Calculated properties

We ran r2SCAN on ZnHfSe3 [R-3] (at 6 GPa) and found that its volume is 21.3 Å3/atom.